With r2SCAN, we obtain for the (Cl$_\text{O}$ + Ge$_\text{Zr}$) complex in m-ZrO$_{2}$ (charge -1, on the O site with 3 Zr at 2.05 to 2.16 Å, atom: Ge with 4 O at 1.92 to 2.32 Å and 1 Cl at 2.49 Å, part of the defect) a QTAIM atomic charge of Ge in the ground state of 1.43 e. With r2SCAN, we obtain for Ge on Ta's site in Ta4N3 in I4/mmm (vacancy-ordered rock-salt structure, the lowest of the inequivalent sites) a partial charge on germanium from Bader analysis of -0.68 e, a local magnetic moment on Ge of 0 Bohr magnetons, a relaxation volume of 6.2 Å³, a closest Ge-Ta contact of 2.44 angstrom and a closest Ge-N contact of 2.77 angstrom. With r2SCAN, we obtain for the (Sb$_\text{Ge}$ + Sn$_\text{Ge}$) complex in Ge (at the experimental lattice parameters, charge state +1) a ⟨q$_{Bader}$⟩ over 3 Ge atoms at 3.2 Å from the defect centre of -0.09 e, a ⟨q$_{Bader}$⟩ over 3 Ge atoms at 3.3 Å from the defect centre of 0.00 e, a ⟨q$_{Bader}$⟩ over 6 Ge atoms at 4.2 Å from the defect centre of 0.01 e and a ⟨q$_{Bader}$⟩ over 6 Ge atoms at 5.1 Å from the defect centre of 0.01 e.